Computed values

We ran HSE06 on Li2CaNpSe4 (P2/m, no. 10) and found that its calculated energy band gap is 1.94 eV. When Sr2CoN (P4/mmm, no. 123) is calculated with r2SCAN+rVV10, the volume is 25.0 A^3/atom. When Ba4Pt3 (I-43d, no. 220) is calculated with r2SCAN, the 400–700 nm absorption cross section per volume of a sphere in water in the small-particle limit is 15 μm²/μm³ and the 700–1350 nm absorption cross section per volume of a sphere in water in the small-particle limit is 9.3 μm²/μm³. When Rb5Hg2F12 (C2/m, no. 12) is calculated with r2SCAN, the Hg magnetic moment is 0.15 Bohr magnetons. We ran r2SCAN on GaGe2Si (I-42d, no. 122) and found that its interband contribution to ε2 at 3 eV is 6.6 and its interband contribution to ε2 at 5 eV is 12. When Na2BaAs4 (C2/c, no. 15) is calculated with r2SCAN+rVV10, the CBM effective mass is 0.46 m₀. We ran r2SCAN on LaAgAsO (P4/nmm, no. 129) and found that its zz component of the As electric-field-gradient tensor in its principal axis system is -6.92 ×10²¹ V/m², its EFG asymmetry (As) is 0.00, its As quadrupolar coupling constant CQ (absolute value) is 52.0 MHz, its highest NQR transition frequency for As is 26.0 MHz, its zz component of the O electric-field-gradient tensor in its principal axis system is 0.68 ×10²¹ V/m² and its EFG asymmetry (O) is 0.00. When KFe2(PO4)2 (P21/c, no. 14) is calculated with HSE06, the calculated direct gap Eg^dir is 1.74 eV.